First-principles data

Crystal, Space group, Case, Theory, Remark, γ_surf [J/m2], experimental value
fcc Ru, -, "(110) surface plane, thickness t = 8.0 Å", optB86b-vdW, doubtful: it includes the strain energy of another functional's geometry, 3.29, -
tetragonal Sr₂TiSnO₆, "P4/mbm, tetragonal", "(100) surface plane, thickness t = 8.5 Å", rigid-ion Morse (force field), -, 1.64, -
orthorhombic SnSiO₄, "Cmmm, orthorhombic", "(010) surface plane, thickness t = 9.7 Å", PBE+D3(BJ), doubtful: it includes the strain energy of another functional's geometry, 1.53, -
rocksalt RbCl, "Fm3̄m, cubic", "(001) surface plane, thickness t = 16.7 Å", PBE, -, 0.10, -
rhombohedral CdHgSeTe, "R3m, rhombohedral", "(112̄0) surface plane, thickness t = 6.7 Å", PBEsol, -, 0.25, -
trigonal Ga₂PAs, "P3m1, trigonal", "(112̄0) surface plane, thickness t = 3.9 Å", PBEsol, -, 0.58, -
orthorhombic LaGaO₃, "Pnma, orthorhombic", "(100) surface plane, thickness t = 8.3 Å", PBEsol, -, 1.18, -
monoclinic Li₂Ga₂Se₃S, "Cm, monoclinic", "(010) surface plane, thickness t = 7.9 Å", PBE+D3, doubtful: it includes the strain energy of another functional's geometry, 0.36, -
hcp Ag, P63/mmc, "(11-20) surface, 8.8 Å film", WC, doubtful: it includes the strain energy of another functional's geometry, 1.08, Ag (phase not stated): mean surface energy = 1.12 J/m² (at melting point)
CoAl, R-3m, "(11-20) surface, 6.7 Å film", PBEsol, -, 2.12, -
B2 TiCo, Pm-3m, "(110) surface, 6.3 Å film", SevenNet-l3i5 (machine-learned potential), -, 1.42, -
orthorhombic ZrGe₂SiO₈, "Cmmm, orthorhombic", "(010) surface plane, thickness t = 9.6 Å", SCAN, doubtful: it includes the strain energy of another functional's geometry, 1.19, -